DFT results

InCrS3 (space group Cmc21, #36), two-dimensional crystal, 2-layer stack by LDA+U -> magnetic moment 0.60 μB per atom